DFT results

Q: What does HSE06 give for Fe on Mg's site in MgO [Fm-3m] (net spin 5 μB at charge +1 and 4 μB at charge 0)?
A: The mass-weighted displacement ΔQ between the charge states (+1/0) is 1.11 amu^½ Å and the largest displacement of an atom between the charge states (+1/0) is 0.11 Å.

Q: What does r2SCAN give for (111) cleavage with In replacing Cu atoms at the fracture plane in cubic copper (Cu) [Fm-3m, no. 225] (indium sheet concentration 6.03/nm², equivalent to 1 in every 3 primitive planar cells, neutral supercell, split at an interlayer distance of 2.06 Å)?
A: The rigid separation energy (at a rigid opening of 0.25 Å) is 0.208 J/m², the rigid separation energy (at a rigid opening of 0.45 Å) is 0.514 J/m², the rigid separation energy (at a rigid opening of 0.65 Å) is 0.831 J/m², the rigid separation energy (at a rigid opening of 0.9 Å) is 1.186 J/m², the rigid separation energy (at a rigid opening of 1.4 Å) is 1.695 J/m² and the rigid separation energy (at a rigid opening of 2.2 Å) is 2.073 J/m².

Task: estimate the rev-vdW-DF2 on r2SCAN+rVV10 geometries result for the reaction Si-O + NH3 → Si-NH2 + H-O of one molecule with one Si-O bond in amorphous CaMgSi2O6 network (one site chosen for a low-lying TS, d(Si–O) = 1.7 Å, ∠Si–O–Si = 126°, 5 O on the attacked Si, 2 Si on the leaving O) (remark: barely checked against measurements; a learned potential made the glass; other bonds change too; probably about 0.2 eV too low, to judge by coupled cluster on molecules; the search is unsure in glasses with a metal).
Answer: transition-state energy (relative to the free gas and the empty glass) 1.15 eV

Q: What does RPBE//rev-vdW-DF2 give for cyclo[CH2CH2CH2CH2CH2] adsorbed on Sc/Si-terminated ScSi(010) (axes c < a < b) (remark: the same calculation in rev-vdW-DF2 missed its lab check)?
A: The adsorption energy (negative if bound) is 0.15 eV and the formation energy (against CH4(g) and H2(g)) is 4.25 eV.

Task: estimate the TASK on r2SCAN geometries result for Zn2SnO4 (P4122) with 6.25% H substitution for O (3.1×10²¹ cm⁻³) (ordered neutral dopant array, site next to 3 zinc and 1 tin atoms, undoped r2SCAN cell, site symmetry 1, no spin-orbit coupling) (remark: not checked against measurements; its carriers are neither clearly free nor bound).
Answer: calculated change in the band gap on doping (between the host-like band edges) 0.399 eV

Q: What does PBEsol on HSE06 geometries give for O-site Cl paired with Ga-site Be (Cl_O–Be_Ga) in monoclinic gallium oxide (defect charge +1, electron spin 1/2, Ga site with 4 Ga–O bonds averaging 1.84 Å and O site with 3 O–Ga bonds averaging 1.91 Å, symmetry approx. C1)?
A: The net spin on all the Be atoms is 0.00 electrons, the net spin on all the Cl atoms is 0.04 electrons, the net spin on all the Ga atoms is -0.02 electrons and the net spin on all the O atoms is 0.98 electrons.

Task: estimate the r2SCAN result for a Zn atom (bonded to 4 O; 2.80 Å from the defect) at interstitial H (charge +1; as a hydroxyl; nearest metals Zn at 2.3 Å, Ga at 2.4 Å, Zn at 2.8 Å, Ga at 3.0 Å and Ga at 3.1 Å) in gallium zinc oxide (amorphous, 2 Ga per 1 Zn) (remark: such values missed their lab check; a learned potential made the glass).
Answer: quadrupole coupling C_Q of ⁶⁷Zn -9.1 MHz and field-gradient asymmetry η 0.52

Task: estimate the HSE06 result for Cu at the B position in cubic boron arsenide [F$\bar{4}$3m] (μ$_{tot}$(q = 0) = 2 μB, μ$_{tot}$(q = -1) = 1 μB) (remark: the spin is unsure; such energies were too low in their lab check).
Answer: vertical emission energy if radiative (electron capture at charge 0) 1.28 eV, vertical photoionization energy (electron release from charge -1) 1.49 eV, vertical emission energy if radiative (hole capture at charge -1) 0.33 eV and vertical photoionization energy (hole release from charge 0) 0.54 eV

Q: What does RPBE give for diffusion of tin along the Σ3 (111)[1-10] symmetrical tilt grain boundary in body-centered cubic molybdenum (remark: the same calculation in r2SCAN missed its lab check)?
A: The migration barrier of the pair of substitutional Sn and a vacancy on Mo sites (along [1-10]) is 0.92 eV, the migration barrier of the pair of substitutional Sn and a vacancy on Mo sites (along [11-2]) is 0.92 eV, the migration barrier of the Sn interstitial or interstitialcy (along [1-10]) is 1.80 eV and the migration barrier of the Sn interstitial or interstitialcy (along [11-2]) is 1.80 eV.

Q: What does r2SCAN give for an O atom (bonded to 1 In and 3 Zn; 3.92 Å from the defect) at interstitial H (charge -1; as a hydroxyl; nearest metals Zn at 2.3 Å, In at 2.4 Å, Zn at 2.5 Å, Zn at 2.6 Å and In at 3.1 Å) in indium zinc oxide (amorphous, 1 In per 2 Zn) (remark: not checked against measurements; a learned potential made the glass; it may ionize in a larger cell; metals trap two of the electrons, and in HSE06 such forms are almost never as stable as charge +1; includes a lasting rearrangement of the glass; without the cell's charged background, about 0.2 eV higher per unit of positive charge; with the core hole its sign may differ)?
A: The initial-state O 1s binding-energy shift (relative to its element's mean in the defect-free film) is 0.21 eV and the initial-state O 1s binding-energy shift (relative to the same atom without the defect) is 0.11 eV.

Task: estimate the transition-state theory on rev-vdW-DF2//r2SCAN+rVV10 result for the reaction Me* → CH2* + H* (ligand's decomposition on a metal; following CH4 → Me* + H) on clean (110) surface of Ta (periodic surface cell, 1.23 nm²).
Answer: log10 of the rate constant of crossing the barrier in s⁻¹ (100 °C) 8.8, log10 of the rate constant of crossing the barrier in s⁻¹ (200 °C) 9.6, log10 of the rate constant of crossing the barrier in s⁻¹ (300 °C) 10.1 and log10 of the rate constant of crossing the barrier in s⁻¹ (400 °C) 10.5

Q: What does harmonic transition-state theory on rev-vdW-DF2 give for the reaction Co(CO)* → Co* + CO* on Co(0001) (remark: this method missed its lab check on barriers; a ligand is bound by another atom than usual)?
A: The log10 of the forward rate constant in s⁻¹ (200 °C) is 11.8, the log10 of the forward rate constant in s⁻¹ (300 °C) is 12.0 and the log10 of the forward rate constant in s⁻¹ (400 °C) is 12.1.